{"compound": "BaCaCd2O4", "space_group": "P4/mmm", "method": "r2SCAN", "electronic DOS in a window of about ±0.2 eV centered on the Fermi energy [states/eV per atom]": 0.072}
{"compound": "1T-hafnium(IV) sulfide", "system": "under biaxial strain of +3% in the (0001) plane, other dimensions fixed", "method": "optB88-vdW", "strain energy [meV per atom]": 20.74, "average in-plane stress (tensile positive) [GPa]": 4.664}
{"compound": "B2 FeCo", "space_group": "Pm-3m", "method": "PET-OMat-S (machine-learned potential)", "G_Hill [GPa]": 78.68, "VRH Young's modulus [GPa]": 205.8, "C11 [GPa]": 232.5, "C12 [GPa]": 151.7, "C44 [GPa]": 122.6, "ν (Hill average)": 0.308}
{"compound": "tetragonal lanthanum carbide", "system": "+1.6% strain along [001], no Poisson relaxation", "method": "r2SCAN", "remark": "without LO-TO splitting", "highest-frequency Γ mode without LO–TO splitting [cm-1]": 1667}